Task: estimate the HSE06 ΔSCF on r²SCAN+rVV10 geometries result for a C atom (in C2H4O2; bonded to 2 O and C, and to C of the surface) of reacted acetic acid (turned into C3H7O2 (with CH3 from the slab, on Si)) on amorphous SiO2 with 2.1 OSiMe3 and 2.1 OH per nm² (surface concentration Γ = 0.69 nm⁻²) (remark: not checked against measurements; one small patch, and a learned potential made the glass; the surface is metastable, as it has a lower form; other products may be lower).
Answer: C 1s binding energy shift relative to C bonded to 2 O and C in gas-phase AcOH -2.65 eV